crystal; symmetry; system; method; formation energy per atom [eV atom⁻¹]
orthorhombic caesium calcium bromide (CsCaBr3); Cmcm, no. 63; -; r²SCAN+rVV10; -2.25
hexagonal DyIrSb; P-62m, no. 189; -; PBE; -0.85
monoclinic AsCrLiO5; Pc, no. 7; -; r²SCAN+U; -1.80
rhombohedral HgO6Rb2Se2; R-3m, no. 166; -; r²SCAN; -1.21
orthorhombic Co2HHfP; Cmcm, no. 63; -; r²SCAN; -0.64
monoclinic As2Mn2Zn; Cm, no. 8; -; r²SCAN+rVV10; -0.33
trigonal AgScSe6Ti2; P-31m, no. 162; -; r²SCAN+D4; -1.28
tetragonal CsFeO2; I-42d, no. 122; -; r²SCAN+U; -1.78
tetragonal Bi3O10Ra4; I4/mmm, no. 139; -; r²SCAN; -2.02
rhombohedral Cs2GeMgSn3; R3m, no. 160; -; r²SCAN; -0.24
cubic InLi2Nd; Fm-3m, no. 225; -; r²SCAN; -0.41
La2Ir3Si5; Ibam; -; r²SCAN; -1.02
hexagonal B2C6Os3W7; P-6m2, no. 187; spin-unpolarized; r²SCAN; -0.16
hexagonal Ge3LaTi; P63/mmc, no. 194; -; r²SCAN; -0.78
orthorhombic ordered Hf0.5Zr0.5I3; Pmn21, no. 31; -; r²SCAN+rVV10; -1.06
trigonal Ba3MgNbO9Ta; P3m1, no. 156; -; r²SCAN; -3.26
perovskite lanthanum tungsten nitride; -; -; r²SCANh; -1.21
hexagonal AuCaSi; P-6m2, no. 187; spin-unpolarized; r²SCAN; -0.71
orthorhombic AsBeCo; Pnma, no. 62; -; r²SCAN; 0.02
rhombohedral Ag2NbO6Ru; R-3, no. 148; -; r²SCAN; -1.44
trigonal CaGaHSn; P3m1, no. 156; -; PBE; -0.37
rhombohedral AgCu3HoMg; R3m, no. 160; spin-unpolarized; r²SCAN; -0.20
Mn3RhB; P4mm; -; PBE; 0.07
monoclinic BRh3Sc; Cm, no. 8; spin-unpolarized; r²SCAN; -0.75